First-principles data

formula & symmetry & system & method & remark & result \\
\hline
2H-WS2 & P63/mmc & Nb on W's site next to interstitial H, 2H polytype, at the measured lattice, charge 0, atom: W with 1 H at 1.84 Å and 6 S at 2.39 to 2.44 Å, 1.8 Å from the defect & HSE06 ΔSCF on r2SCAN geometries & such values missed their lab check, which had only other elements & W 4f XPS chemical shift relative to the defect-free host 0.37 eV \\
metal-insulator-metal stack (monoclinic HfO2(010), W(110) electrodes, O excess of 5.6 atoms/nm²) & - & W atom (bonded to 2 O at 1.96 to 2.19 Å and 8 W at 2.71 to 3.31 Å; bonded to the added O; in the electrode's outer plane) at interstitial O (1.3 Å outside the electrode's outer plane) in a stack & LAK ΔSCF on r2SCAN geometries & atoms' shifts narrowly missed their lab check; one small model of the interface & W 4f binding energy shift with respect to the same atom without the defect 0.38 eV \\
ZrHfO4 & Pc & Si_Hf–W_Hf, polar orthorhombic phase, Hf and Zr in alternate (001) planes, charge +2, atom: W with 7 O at 1.85 to 2.25 Å, part of the defect & PBEsol ΔSCF on r2SCAN geometries & such values missed their lab check, which had only other elements & ΔEB(W 4f) relative to W_Hf (q = +2) -0.23 eV \\
W(110)/a-Al2O3/W(110) stack with 6.2 extra O atoms per nm² & - & W atom (bonded to 2 O at 2.18 to 2.26 Å and 10 W at 2.65 to 3.21 Å; 3.6 Å from the defect's centre; in the electrode's outer plane) at F on O's site (1.8 Å into the amorphous Al2O3 from the electrode's outer plane) in a stack & LAK ΔSCF on r2SCAN geometries & atoms' shifts narrowly missed their lab check; one small model of the interface; the stack has a lower, rebuilt form; includes a wider rearrangement of the stack; atoms move off their sites & W 4f binding energy shift with respect to the same atom without the defect -0.52 eV \\
molybdenite (MoS2) & P63/mmc & O_S–W_Mo, 2H polytype, at the measured lattice, charge 0, atom: W with 1 O at 2.05 Å and 5 S at 2.39 to 2.41 Å, part of the defect & PBEsol ΔSCF on r2SCAN geometries & such values missed their lab check, which had only other elements & ΔEB(W 4f) relative to W_Mo (q = 0) 0.24 eV \\